Calculated properties

formula  system  functional  remark  activation energy from the adsorbed state [eV]  ΔE<sub>TS</sub> vs. isolated reactants [eV]  transition-state energy relative to the adsorbed products [eV]
amorphous SiO2 with 4.1 OH per nm²  etch step (*O)2SiF2 + HF(g) + MeOH(g) → (*O)SiF3 + *OH + CH3OH(g) (HF breaking the Si-O back bond, with MeOH as the proton's relay; once the site has reacted with 1 HF), at the Si that starts bonded to F at 1.57, F at 1.58, O at 1.60 and O at 1.61 Å, whose 1.61 Å bond breaks, 1.45 nm² cell  RPBE//r²SCAN+rVV10  r2SCAN+rVV10 missed its lab check on barriers; a higher saddle may lie on the way; one patch of a glass that a learned potential made; one site of one small amorphous model; the surface is metastable, as it has a lower form  0.82  0.07  0.60